With r2SCAN, we obtain for Nb interstitial in a-Cu50Ta50 (initially placed in the largest voids and relaxed, averaged over sites) (remark: a learned potential made the glass) a Bader partial charge of niobium at the transition state of the lowest-activation-energy hop of 0.52 e, an atomic volume of Nb from Bader analysis, saddle point of the easiest hop of 15.4 Å^3, an atomic magnetic moment of Nb at the saddle of the minimum-barrier hop of 0 μB and a d_min(Nb–X), X = any atom, at the lowest-energy-barrier saddle point of 2.44 angstrom. With r2SCAN on r2SCAN+rVV10 geometries, we obtain for a Nb atom (bonded to 5 Cl, and to Ni of the surface) of intact adsorbed NbCl5 on pristine NiAl (110) facet (surface coverage 1.08 nm⁻²) a ground-state QTAIM charge of Nb of 1.87 e, a Bader charge on core-ionised Nb, counting the hole's positive charge of 1.47 e, a local spin magnetic moment on Nb in the ground state of 0.86 μB, a site-resolved Nb spin moment after core-hole creation of 1.84 μB and a gain in QTAIM electron population of the adsorbate due to the core hole (exaggerates the charge transfer) of 1.26. With r2SCAN, we obtain for Nb interstitial in a-Cu50Zr50 (initially placed in the largest voids and relaxed, averaged over sites) (remark: a learned potential made the glass) a Bader partial charge of niobium at the transition state of the lowest-activation-energy hop of -0.45 e, an atomic volume of Nb from Bader analysis, saddle point of the easiest hop of 21.0 Å^3, an atomic magnetic moment of Nb at the saddle of the minimum-barrier hop of 0 μB and a d_min(Nb–X), X = any atom, at the lowest-energy-barrier saddle point of 2.46 angstrom. Calculations on Nb interstitial in a-TiN (initially placed in the largest voids and relaxed, averaged over sites) with r2SCAN (remark: a learned potential made the glass) yield a q_Bader(Nb) at the energy minimum of 1.18 e. With r2SCAN, we obtain for silicon-site niobium (NbSi) in nickel disilicide (Fm-3m) a Nb Bader charge of 1.16 e, a μ(Nb) of 0 μB, a relaxation volume of 7.5 Å^3, a nearest Nb–Ni separation of 2.46 angstrom and a nearest Nb–Si separation of 2.70 angstrom. With r2SCAN, we obtain for zirconium-site germanium adjacent to zirconium-site niobium (GeZr–NbZr) in m-zirconium oxide (charge -1, atom: Nb with 7 O at 1.92 to 2.30 Å, part of the defect) a Nb Bader charge q (ground state) of 2.81 e. With r2SCAN, we obtain for aluminum-site niobium (NbAl) in platinum dialuminide (Fm-3m) a Nb Bader charge of 1.37 e, a μ(Nb) of 0 μB, a relaxation volume of 5.4 Å^3, a nearest Nb–Pt separation of 2.58 angstrom and a nearest Nb–Al separation of 3.00 angstrom. Calculations on hafnium-site niobium adjacent to hydrogen in an interstitial position (Nb_Hf–H_i) in m-hafnium dioxide (charge 0, atom: Nb with 1 H at 1.70 Å and 7 O at 1.96 to 2.29 Å, part of the defect) with r2SCAN yield a Nb Bader charge q (ground state) of 2.62 e.